## 2H-tungsten disulphide [P63/mmc], C_S center, 2H phase, experimental lattice constants, charge state -2, C_3v symmetry
DFT (PBEsol) results
average C–W bond length over 3 bonds to the defect C: 2.030 Å